DFT results

With optB88-vdW//r2SCAN+rVV10, we obtain for bis(ethylcyclopentadienyl)ruthenium adsorbed on a full inhibitor layer of acetic acid (bound by AcOH + OH* → C2H3O2* + H2O; 0.7 per nm²) on model SiOCH: methylated a-SiO2, 2.8 Si-CH3 nm⁻², 1.4 OH nm⁻² (in-plane cell area 1.45 nm²) (remark: not checked against measurements; one patch of a glass that a learned potential made; the slab may have a lower form) an E_ads of the molecule (negative = bound) of -0.95 eV.